Computed values

We ran transition-state theory on rev-vdW-DF2//r2SCAN+rVV10 on HfI4 adsorbed on a full inhibitor layer of pyridine (bound by pyridine → C5H4N* + ½ H2; 4.7 per nm²) on bare Cu(111) (1.48 nm² cell) (remark: not checked against measurements; with estimated vibrations) and found that its log10 of the rate constant of molecular desorption in s⁻¹ (150 °C) is 12.3.
We ran ωB97M-V//ωB97X-D3(BJ) on gaseous YO⁻ (anion of: yttrium monoxide) and found that its ground-state spin multiplicity is 1.
When gaseous SiF3(StBu) (name: (tert-butanethiolato)trifluorosilane) is calculated with ωB97X-D3(BJ), the zero-point energy is 3.672 eV.
We ran RPBE on r2SCAN+rVV10 geometries on single Mg atom on freestanding 1T-PtSe2 monolayer with two Se vacancies at nearest sites on opposite faces (remark: the same calculation in r2SCAN+rVV10 missed its lab check) and found that its binding energy (at its deepest site, against the free atom, positive if bound) is 2.32 eV, its energy relative to the free atom (at the transition state for passing through) is -1.24 eV, its energy relative to an adatom on the pristine sheet (at its deepest site) is -1.98 eV and its energy relative to an adatom on the pristine sheet (at the transition state for passing through) is -0.90 eV.
We ran CCSD(T)//ωB97X-D3(BJ) on the electron-induced loss of a singly charged oxygen cation from gas-phase Ru(O)H2 leaving neutral RuH2 and 2 free electrons (remark: not checked against measurements; some of this molecule's thresholds have a large triples correction) and found that its thermochemical threshold energy at 0 K is 18.64 eV.
When an O atom (bonded to 2 Si at 1.65 to 1.66 Å with an angle of 139°; 2.6 Å from the defect's centre; 2.9 Å into the amorphous SiO2 from the Si0.75Ge0.25/SiO2 interface at the channel's upper face) at an O vacancy (charge 0; 2.2 Å into the amorphous SiO2 from the Si0.75Ge0.25/SiO2 interface at the channel's upper face) in a stack of HfO2/SiO2/Si0.75Ge0.25(001) (channel strained to Si) is calculated with PBEsol ΔSCF on HSE06 geometries (remark: atoms' shifts narrowly missed their lab check; one small model of the interface; the alloy is an ordered stand-in), the core-level O 1s binding-energy shift (relative to the same atom without the defect) is -0.39 eV, the initial-state part of the O 1s shift (relative to the same atom without the defect) is -0.09 eV and the final-state (screening) part of the O 1s shift (relative to the same atom without the defect) is -0.30 eV.
We ran rev-vdW-DF2 on P in place of one Si atom 1.5 Å below the Si-terminated IrSi(011) surface (axes b < a < c) and found that its height of P above the clean surface's top atoms is -1.44 Å, its displacement of P from the lattice site is 0.15 Å, its distance from P to the nearest Ir is 2.39 Å, its distance from P to the nearest Si is 2.60 Å, its Bader charge of P is 0.09 e and its largest displacement of a host atom is 0.15 Å.
We ran r2SCAN+rVV10 on a vacuum-separated ZrO2 (110) slab containing 8 cation planes and constructed from the non-centrosymmetric orthorhombic structure (space group Pca2_1) (unpassivated surfaces, 2×1 lateral cell, c as the polar axis) (remark: not checked against measurements; the k-mesh can miss a band edge) and found that its electron affinity (from the bulk band edge, mean of both faces) is 1.72 eV.
We ran r2SCAN+rVV10//rev-vdW-DF2 on detachment of CH2CHCHCH2 from surface-bound Mo(CH2CHCHCH2), with both CH2CHCHCH2 and Mo staying adsorbed, on Mo(110) (remark: this method puts whole depositions too far uphill) and found that its reaction energy (each species adsorbed separately) is 0.04 eV.
We ran rev-vdW-DF2 on Ta(CH3O)2(NH3)* → Ta(CH3O)(NH3)* + CH3O* on TaN(10-11) (ε phase, N-term.) (remark: this method missed its lab check) and found that its activation barrier from the adsorbed reactant is 0.81 eV.
We ran PBE0-D3(BJ)//ωB97X-D3(BJ) on the gas-phase dissociative ionization e⁻ + ZrCl3(OEt) → ZrCl2(OEt) + Cl⁺ + 2 e⁻ (remark: not checked against measurements) and found that its thermochemical threshold energy at 0 K is 17.94 eV.
We ran HISS + transition-state theory with r2SCAN prefactors on an O vacancy holding two H in amorphous InGaZnO4 of low density (5.53 g/cm³) (mean over sites) (remark: a learned potential made the glass; not checked against measurements) and found that its log10 of the lowest-barrier hop's rate per second (charge 0, from two H on metals to H2, at 100 °C) is -8.8, its log10 of the lowest-barrier hop's rate per second (charge 0, from two H on metals to H2, at 250 °C) is -2.5 and its log10 of the lowest-barrier hop's rate per second (charge 0, from two H on metals to H2, at 400 °C) is 1.1.